Calculated properties

r2SCAN run on Sc6Al2O [Fm-3m, #225], N_O, 1 out of 4 finished: substitution energy = 1.98 eV
rVV10 run on Ta2Sn3S2Se8 [P3m1, #156], V_Se× (site 6 of 8), simulation box of 45 atoms finished: density of states within about 0.4 eV of the Fermi level = 0.373 states/eV per atom
PBEsol run on ordered In0.6Al0.4P0.2As0.8 [Imm2, #44], Se_As (site 4 of 4), 1 out of 20 finished: computed widest gap near the Fermi level = 0.484 eV, computed gap between filled and empty levels = 0.000 eV
LDA run on Ti2RhNiSb2 [R3m], (11-20) surface, 10.5 Å film (remark: doubtful: it includes the strain energy of another functional's geometry) finished: surface energy = 1.62 J/m2
r2SCAN-L run on Ag2ZnAsS4 [I-4, #82], Si_As, 1 out of 4 (remark: doubtful: the cells may differ in a second way, such as a distortion that only some of them made, so their differences needn't come from the stated change) finished: density of states within about 0.4 eV of the Fermi level = 0.181 states/eV per atom
PBEsol+SOC run on Pt5Cu7 [P3m1, #156], Li_Cu (site 6 of 7), dopant: Li, 14.3% finished: density of states within about 0.4 eV of the Fermi level = 0.492 states/eV per atom
r2SCAN run on Ir4Cu3Ni [Fmm2] finished: density = 16.21 g/cm³, mean distance to the nearest neighbour = 2.599 Å, lattice constant a = 5.354 Å, lattice constant b = 8.676 Å, lattice constant c = 8.981 Å, mean distance from Ni to its 12 nearest neighbours = 2.638 Å
SCAN+rVV10 run on MgCu2SiSSe3 [Cm, #8] finished: mean electron effective mass = 0.18 m_e